crystal  space group  system  functional  remark  specific surface energy [J m-2]
La3Rh2CuIn3(10-10)  P-62m  slab thickness = 19.5 Å  HSEsol  doubtful: it includes the strain energy of another functional's geometry  1.15
RbNaZnS2(001)  C2/c  slab thickness = 10.6 Å  HISS+SOC  doubtful: it includes the strain energy of another functional's geometry  0.31